Computed values

PBE0-D3(BJ) run on gas-phase reaction LaCp3 → LaCp2 + Cp finished: shortest La-C distance to the leaving group in the reactant geometry = 2.808 Å, maximum La-C distance to the leaving ligand in the reactant = 2.832 Å, total Wiberg-Mayer bond order to the leaving ligand = 1.06, q_Bader(LG), reactant (LG = leaving group) = -0.63 e, ΔE_elec for dissociation into unrelaxed fragments = 442 kJ mol⁻¹
PBE0-D3(BJ) run on gas-phase reaction La(iPrCp)3 → La(iPrCp)2 + iPrCp finished: shortest La-C distance to the leaving group in the reactant geometry = 2.791 Å, maximum La-C distance to the leaving ligand in the reactant = 2.870 Å, total Wiberg-Mayer bond order to the leaving ligand = 1.04, q_Bader(LG), reactant (LG = leaving group) = -0.62 e, ΔE_elec for dissociation into unrelaxed fragments = 465 kJ mol⁻¹